Simulation summary

According to harmonic transition-state theory on rev-vdW-DF2, the elementary step cyclo-C6* → open-chain C6* over Si-terminated Mo₃Si(110) (chain-C6: a chain of bare carbon atoms, ring-C6: a ring of bare carbon atoms) (remark: this method missed its lab check on barriers) has a log10 kf(200 °C) in s⁻¹ of 6.1, a log10 kf(300 °C) in s⁻¹ of 7.4, a log10 kf(400 °C) in s⁻¹ of 8.4 and a log10(k_−1/s⁻¹), reverse step, T = 300 °C of -1.6.
According to harmonic transition-state theory on r2SCAN+rVV10//rev-vdW-DF2, the reaction Al(Me-amd)* → Al* + Me-amd* on Ru(0001) (Me-amd: N,N'-dimethylacetamidinate) (remark: the same calculation in rev-vdW-DF2 missed its lab check on barriers) has a log10 kf(200 °C) in s⁻¹ of 5.6, a log10 kf(300 °C) in s⁻¹ of 7.1, a log10 kf(400 °C) in s⁻¹ of 8.2 and a log10 kb (s⁻¹ per site, unit coverages) at 300 °C of 7.6.
At the harmonic transition-state theory on RPBE//rev-vdW-DF2 level, the surface reaction Rh(CH₂CHCH₂)₂* + H* ⟶ Rh(CH₂CHCH₂)* + CH₃CHCH₂* on the Al/Rh-terminated RhAl(110) slab shows a log10 of the forward rate constant in s⁻¹ at 200 °C, per site at unit coverages of 6.9, a log10 of the forward rate constant in s⁻¹ at 300 °C, per site at unit coverages of 8.1, a log10 of the forward rate constant in s⁻¹ at 400 °C, per site at unit coverages of 9.0 and a log10 kb (s⁻¹ per site, unit coverages) at 300 °C of 4.8.
According to harmonic transition-state theory on optB88-vdW//rev-vdW-DF2, the reaction Al(CH3CH(CH2)CH3)(Me-amd)* → Al(CH3CH(CH2)CH3)* + Me-amd* on Al-terminated RuAl(100) (Me-amd: N,N'-dimethylacetamidinate) (remark: the same calculation in rev-vdW-DF2 missed its lab check on barriers) has a log10 kf(200 °C) in s⁻¹ of 5.9, a log10 kf(300 °C) in s⁻¹ of 7.4 and a log10 kf(400 °C) in s⁻¹ of 8.4.
At the harmonic transition-state theory on RPBE//rev-vdW-DF2 level, the reaction Al(CH2CHCH2)(N(CH3)2)2* → Al(N(CH3)2)2* + CH2CHCH2* on Al/Co-terminated CoAl(110) (remark: the program warned about an electronic state) shows a log10 kf(200 °C) in s⁻¹ of 9.0, a log10 kf(300 °C) in s⁻¹ of 9.9 and a log10 kf(400 °C) in s⁻¹ of 10.5.
At the harmonic transition-state theory on RPBE//rev-vdW-DF2 level, the dissociation of adsorbed SiCH₃ into adsorbed CH₃ and Si on W(110) shows a log10 kf(200 °C) in s⁻¹ of -2.4, a log10 kf(300 °C) in s⁻¹ of 0.1, a log10 kf(400 °C) in s⁻¹ of 1.9 and a log10 kb (s⁻¹ per site, unit coverages) at 300 °C of 3.9.
According to harmonic transition-state theory on optB88-vdW//rev-vdW-DF2, the elementary step CH₃C(O)₂CHC(CH₂)O* + O* → CH₃C(O)₂CC(CH₂)O* + OH* on Rh(211) (remark: the same calculation in rev-vdW-DF2 missed its lab check on barriers) has a log10 of the forward rate constant in s⁻¹ at 200 °C, per site at unit coverages of -3.5, a log10 of the forward rate constant in s⁻¹ at 300 °C, per site at unit coverages of -0.6, a log10 of the forward rate constant in s⁻¹ at 400 °C, per site at unit coverages of 1.4 and a log10 kb (s⁻¹ per site, unit coverages) at 300 °C of -2.0.
According to harmonic transition-state theory on r2SCAN+rVV10//rev-vdW-DF2, the elementary step Mo(CO)₄* + * → Mo(CO)₃* + CO* on Mo(110) (remark: the same calculation in rev-vdW-DF2 missed its lab check on barriers) has a log10 kf(200 °C) in s⁻¹ of 10.7, a log10 kf(300 °C) in s⁻¹ of 11.1, a log10 kf(400 °C) in s⁻¹ of 11.4 and a log10 kb (s⁻¹ per site, unit coverages) at 300 °C of 7.5.
According to harmonic transition-state theory on optB88-vdW//rev-vdW-DF2, the elementary step CHC* → C2* + H* at the Al/Sc-terminated (111) surface of Al₃Sc (remark: the same calculation in rev-vdW-DF2 missed its lab check on barriers; the surface itself rearranges) has a log10 kf(200 °C) in s⁻¹ of 4.9, a log10 kf(300 °C) in s⁻¹ of 6.4, a log10 kf(400 °C) in s⁻¹ of 7.4 and a log10 kb (s⁻¹ per site, unit coverages) at 300 °C of 3.2.
At the harmonic transition-state theory on r2SCAN+rVV10//rev-vdW-DF2 level, the elementary step *ZnCl + *H → *Zn + *HCl over Cu(111) (remark: the same calculation in rev-vdW-DF2 missed its lab check on barriers) shows a log10 of the forward rate constant in s⁻¹ at 200 °C, per site at unit coverages of -3.7, a log10 of the forward rate constant in s⁻¹ at 300 °C, per site at unit coverages of -0.6, a log10 of the forward rate constant in s⁻¹ at 400 °C, per site at unit coverages of 1.5 and a log10 kb (s⁻¹ per site, unit coverages) at 300 °C of 11.9.
According to harmonic transition-state theory on RPBE//rev-vdW-DF2, H atom transfer from adsorbed CH₃CH₂CH to the Si-terminated TaSi₂(101̄2) surface, leaving CH₃CH₂C* has a log10 kf(200 °C) in s⁻¹ of 8.6, a log10 kf(300 °C) in s⁻¹ of 9.4, a log10 kf(400 °C) in s⁻¹ of 10.0 and a log10 kb (s⁻¹ per site, unit coverages) at 300 °C of 7.2.
According to harmonic transition-state theory on optB88-vdW//rev-vdW-DF2, EtCp* → cyclo[C(CHCH₃)CHCHCHCH]* + H* on Ni(111) (remark: the same calculation in rev-vdW-DF2 missed its lab check on barriers) has a log10 kf(200 °C) in s⁻¹ of 9.5, a log10 kf(300 °C) in s⁻¹ of 10.1, a log10 kf(400 °C) in s⁻¹ of 10.5 and a log10 kb (s⁻¹ per site, unit coverages) at 300 °C of 7.2.
According to harmonic transition-state theory on rev-vdW-DF2, the reaction Ta(N(CH3)2)(NH)* → Ta(HN(CH3)2)N* on N-terminated ε-TaN(10-11) (remark: this method missed its lab check on barriers) has a log10 kf(200 °C) in s⁻¹ of -2.6, a log10 kf(300 °C) in s⁻¹ of 0.3, a log10 kf(400 °C) in s⁻¹ of 2.4 and a log10(k_−1/s⁻¹), reverse step, T = 300 °C of 3.9.
According to harmonic transition-state theory on r2SCAN+rVV10//rev-vdW-DF2, the dissociation of adsorbed Zn(C₂H₅)Cl into adsorbed Zn(C₂H₅) and Cl on Ir(111) (remark: the same calculation in rev-vdW-DF2 missed its lab check on barriers; a bond is so stretched that an adsorbate may be little more than its pieces) has a log10 kf(200 °C) in s⁻¹ of 11.8, a log10 kf(300 °C) in s⁻¹ of 11.9 and a log10 kf(400 °C) in s⁻¹ of 12.0.
According to harmonic transition-state theory on r2SCAN+rVV10//rev-vdW-DF2, I atom transfer from adsorbed SiH₃I to the Si-terminated NbSi₂(101̄2) surface, leaving SiH₃* (remark: the same calculation in rev-vdW-DF2 missed its lab check on barriers; it probably has a faster way to split) has a log10 kf(200 °C) in s⁻¹ of 9.8, a log10 kf(300 °C) in s⁻¹ of 10.2, a log10 kf(400 °C) in s⁻¹ of 10.5, a log10 kb (s⁻¹ per site, unit coverages) at 300 °C of -2.3 and a log₁₀ of the surface reaction probability per collision from the gas phase at 300 °C of -1.2.
According to harmonic transition-state theory on RPBE//rev-vdW-DF2, the reaction SiH2F2* → SiHF2* + H* on Si-terminated C54-TiSi2(111) (remark: the path may rise further; only an estimate, as no saddle converged; the reactant is unbound in this method, so this means little) has a log10 kf(200 °C) in s⁻¹ of 11.6, a log10 kf(300 °C) in s⁻¹ of 11.7 and a log10 kf(400 °C) in s⁻¹ of 11.8.
According to harmonic transition-state theory on rev-vdW-DF2, H atom transfer from adsorbed CH₃CH₂CHC to the Si-terminated CoSi₂(111) surface, leaving CH₃CHCHC* (remark: this method missed its lab check on barriers) has a log10 kf(200 °C) in s⁻¹ of 3.5, a log10 kf(300 °C) in s⁻¹ of 5.1, a log10 kf(400 °C) in s⁻¹ of 6.2 and a log10 kb (s⁻¹ per site, unit coverages) at 300 °C of 5.3.
According to harmonic transition-state theory on rev-vdW-DF2, the reaction NiCp2* + H* → Ni(Cp)* + CpH* on Ni-terminated δ-Ni2Si(100) (axes b < a < c) (remark: this method missed its lab check on barriers; the path may rise further; only an estimate, as no saddle converged) has a log10 of the forward rate constant in s⁻¹ at 200 °C, per site at unit coverages of 1.0, a log10 of the forward rate constant in s⁻¹ at 300 °C, per site at unit coverages of 3.2, a log10 of the forward rate constant in s⁻¹ at 400 °C, per site at unit coverages of 4.8 and a log10 kb (s⁻¹ per site, unit coverages) at 300 °C of -19.5.
At the harmonic transition-state theory on r2SCAN+rVV10//rev-vdW-DF2 level, CH₂CN* dissociation into CH₂* and CN* on the Co/Si-terminated CoSi(100) surface (remark: the same calculation in rev-vdW-DF2 missed its lab check on barriers; the slab's lower magnetic state isn't used) shows a log10 kf(200 °C) in s⁻¹ of 4.1, a log10 kf(300 °C) in s⁻¹ of 5.5, a log10 kf(400 °C) in s⁻¹ of 6.6 and a log10 kb (s⁻¹ per site, unit coverages) at 300 °C of 6.8.
According to harmonic transition-state theory on RPBE//rev-vdW-DF2, the H-elimination step cyclo[C(CCH)CCHCHCH]* → cyclo[C(CC)CCHCHCH]* + H* on an IrAl(110) slab with Al/Ir termination has a log10 kf(200 °C) in s⁻¹ of -1.6, a log10 kf(300 °C) in s⁻¹ of 1.0, a log10 kf(400 °C) in s⁻¹ of 2.9 and a log10 kb (s⁻¹ per site, unit coverages) at 300 °C of 3.9.
At the harmonic transition-state theory on r2SCAN+rVV10//rev-vdW-DF2 level, the reaction acac* → CH3C(O)CC(CH3)O* + H* on Ru/Si-terminated CsCl-type RuSi(110) (acac: acetylacetonate) (remark: the same calculation in rev-vdW-DF2 missed its lab check on barriers) shows a log10 kf(200 °C) in s⁻¹ of 8.0, a log10 kf(300 °C) in s⁻¹ of 9.0, a log10 kf(400 °C) in s⁻¹ of 9.7 and a log10 kb (s⁻¹ per site, unit coverages) at 300 °C of 7.6.
At the harmonic transition-state theory on RPBE//rev-vdW-DF2 level, the elementary step CH₂N* → HCN* + H* at the Hf/N-terminated (100) surface of HfN (remark: the program warned about an electronic state) shows a log10 kf(200 °C) in s⁻¹ of 3.3, a log10 kf(300 °C) in s⁻¹ of 4.7, a log10 kf(400 °C) in s⁻¹ of 5.7 and a log10 kb (s⁻¹ per site, unit coverages) at 300 °C of 5.4.
According to harmonic transition-state theory on RPBE//rev-vdW-DF2, the reaction SiH2I2* → SiHI2* + H* on Si-terminated tetragonal MoSi2(112) (remark: the reactant is unbound in this method, so this means little) has a log10 kf(200 °C) in s⁻¹ of 9.6, a log10 kf(300 °C) in s⁻¹ of 10.2 and a log10 kf(400 °C) in s⁻¹ of 10.5.
At the harmonic transition-state theory on r2SCAN+rVV10//rev-vdW-DF2 level, the reaction SiCl2OC(CH3)(CHC(CH3)(O))* → SiClOC(CH3)(CHC(CH3)(O))* + Cl* on Ni/Si-terminated NiSi(010) (axes b < a < c) (remark: the same calculation in rev-vdW-DF2 missed its lab check on barriers) shows a log10 kf(200 °C) in s⁻¹ of 12.8, a log10 kf(300 °C) in s⁻¹ of 12.7, a log10 kf(400 °C) in s⁻¹ of 12.7 and a log10 kb (s⁻¹ per site, unit coverages) at 300 °C of 4.5.